Computed values

Sc6Bi2PS3 in C2/m by r2SCAN meta-GGA => lowest ω_opt(Γ) (< 0 if imaginary) 77.20 cm⁻¹
orthorhombic Cs1 Nb1 S3 in No. 38 by DFT (PBEsol) => lowest ω_opt(Γ) (< 0 if imaginary) 46.06 cm⁻¹
rhombohedral ordered In0.2Ga0.8N in No. 160 by HSE06 hybrid DFT => lowest ω_opt(Γ) (< 0 if imaginary) 70.17 cm⁻¹
LuPt in Cmcm by SG4 => lowest ω_opt(Γ) (< 0 if imaginary) 80.01 cm⁻¹
tetragonal Fe1 Pd5 V2 in No. 139, on the lattice of Co2FePd5 by SevenNet-0 (machine-learned potential) => lowest ω_opt(Γ) (< 0 if imaginary) -95.54 cm⁻¹
monoclinic N1 S1 in No. 14, at 6 GPa by rev-vdW-DF2 (remark: doubtful: a label or description may not fit the structure that was computed) => lowest ω_opt(Γ) (< 0 if imaginary) 136.8 cm⁻¹
Y2C electride in R-3m, +0.8% biaxial strain in the (0001) plane by DFT-LDA => lowest ω_opt(Γ) (< 0 if imaginary) 135.6 cm⁻¹
orthorhombic Ni4 Sn1 Y1 in No. 65, on the lattice of YNi4Ge by HSE06 hybrid DFT => lowest ω_opt(Γ) (< 0 if imaginary) 73.23 cm⁻¹